Simulation summary

Ti6TlInN2 (P4/mmm, No. 123), m/n superlattice, m = 1, n = 1 by GGA-PBEsol → density of electronic states g(E) within roughly 0.4 eV on either side of the Fermi level 1.094 states/eV per atom